Simulation summary

Compound; Space group; Theory; Number of interstitial electrons per formula unit
CCa2Co; #122; DFT-r2SCAN; 0.05
TaTi8; #139; DFT-r2SCAN; 0.45
AlY3; #221; DFT-r2SCAN; 0.08
AuY3Zn; #63; DFT-r2SCAN; 0.18
Zr4SiC2; Cmcm; DFT-r2SCAN; 0.02
Au4Hf3; #139; DFT-r2SCAN; 0.09
Au3Sc5; #193; DFT-r2SCAN; 0.06
AuPt2Sr5; #140; DFT-r2SCAN; 0.05
Rh2GaAl8; C2/m; DFT-r2SCAN; 0.98
PdPtTi4; #123; DFT-r2SCAN; 0.37
Zr5Pt; P4/mmm; DFT-r2SCAN; 0.20
Sc6Fe; Pnma; DFT-r2SCAN; 0.42
TiCu; P4mm; DFT-r2SCAN; 0.10
BiCu2Y5; #140; DFT-r2SCAN; 0.23
Sc5Si3; P63/mcm; DFT-r2SCAN; 0.22
Au2BiY5; #140; DFT-r2SCAN; 0.24
C31Zr32; #221; DFT-r2SCAN; 0.11
Ag3Zr2; #129; DFT-r2SCAN; 0.09
InTi2Zr2; #139; DFT-r2SCAN; 0.13